crystal & space group & functional & modulus of rigidity [GPa] & Young modulus [GPa] & transverse contraction ratio & theoretical density [g/cm³] & bulk modulus (K) [GPa] & universal anisotropic index & expt. \\
\hline
ZrCrGe$_{2}$ & Pbam, no. 55 & DFT (r2SCAN) & 87.2 & 207 & 0.19 & 7.22 & 109 & 0.09 & - \\
Nd3Mn4Sn4 & Immm & DFT (r2SCAN) & 45.8 & 113 & 0.23 & 7.16 & 69.8 & 0.28 & - \\
CaSiO3 & C2/m & DFT (r2SCAN) & 46.9 & 119 & 0.27 & 3.18 & 84.8 & 1.3 & CaSiO3 (cubic perovskite, Pm-3m): bulk modulus = 232 GPa (extrapolated to zero pressure, with K' = 4.8, multiple-anvil P-V-T); CaSiO3 (wollastonite, P-1): density = 2.9 g/cm³ (specific gravity) \\
Ni6ZnGa & P4/mmm & DFT (r2SCAN) & 83.1 & 219 & 0.32 & 9.15 & 198 & 1.7 & - \\
FePd$_{4}$Au$_{3}$ & P4/mmm, no. 123 & DFT (r2SCAN) & 39.2 & 109 & 0.39 & 14.2 & 169 & 2.8 & - \\
CrNiIr & P21/m & DFT (r2SCAN) & 114 & 291 & 0.28 & 13.5 & 217 & 0.30 & - \\
thortveitite-type Cr$_{2}$P$_{2}$O$_{7}$ & - & r²SCAN+U & 45.9 & 119 & 0.30 & 3.58 & 77.2 & 4.6 & - \\
Mg$_{2}$Ni$_{7}$ & C2/m, no. 12 & DFT (r2SCAN) & 70.9 & 183 & 0.29 & 6.97 & 147 & 0.43 & - \\
Ga$_{2}$MoO$_{6}$ & P4$_{2}$/mnm, no. 136 & DFT (r2SCAN) & 104 & 269 & 0.30 & 5.93 & 217 & 1.4 & - \\
Zr$_{3}$Ni$_{2}$Cu$_{4}$ & P$\bar{6}$2m, no. 189 & DFT (r2SCAN) & 48.9 & 132 & 0.35 & 7.98 & 150 & 0.33 & - \\
PdSnAs & P2$_{1}$/c, no. 14 & DFT (r2SCAN) & 39.7 & 105 & 0.32 & 8.11 & 93.2 & 3.1 & - \\
CrGeNbO$_{6}$ & P4$_{2}$nm, no. 102 & r²SCAN+U & 118 & 303 & 0.28 & 5.58 & 231 & 1.3 & - \\
Mg$_{8}$NiGa$_{2}$ & C2/m, no. 12 & DFT (r2SCAN) & 27.1 & 69.0 & 0.27 & 3.07 & 50.8 & 0.93 & - \\
Ni$_{4}$TiGeO$_{8}$ & F$\bar{4}$3m, no. 216 & r²SCAN+U & 80.6 & 213 & 0.32 & 5.62 & 201 & 0.04 & - \\
Ti$_{2}$Be$_{17}$ & R$\bar{3}$m, no. 166 & DFT (r2SCAN) & 157 & 337 & 0.07 & 2.48 & 131 & 0.01 & density = 2.46 g/cm³ (rhombohedral, X-ray density) \\
MnB$_{4}$O$_{7}$ & Cmcm, no. 63 & r²SCAN+U & 125 & 315 & 0.26 & 3.71 & 221 & 0.14 & - \\